Calculated properties

Boltzmann equation in PET-OMat, on a structure that the potential relaxed and DFT didn't run on F2Mn (I4/m), temperature: 300 finished: MLIP-BTE fraction of phonon thermal conductivity arising from intermode tunneling at 300 K = 10.03 %, proportion of heat-carrying phonon scattering due to 4-phonon interactions at 300 K (Peierls-Boltzmann equation, machine-learning force field) = 13.4 %, MLIP-BTE mean free path Λ50 at 50% thermal conductivity accumulation at 300 K = 13.3 nm, a-axis lattice thermal conductivity at 300 K (BTE, machine-learned potential) = 1.92 W/m·K, BTE-calculated LTC along the b axis at 300 K using a machine-learning force field (MLFF) = 1.92 W/m·K, lattice thermal conductivity along the c axis at 300 K (BTE, MLIP) = 7.15 W/m·K; vs measured: F2Mn (P42/mnm): thermal conductivity 7.7 W/(m K) (single crystal, along a, 300 K)